SrScSb in P4/nmm was studied in r²SCAN+rVV10, where its unscreened plasma energy of free electrons equals 1.94 eV, its least unscreened plasma energy over polarisations equals 1.28 eV, its lowest plasmon equals 13.06 eV, its sunlight absorbed by an opaque piece equals 65 %, its daylight through a 10 nm film equals 53 % and its width of hyperbolic range equals 0.00 eV.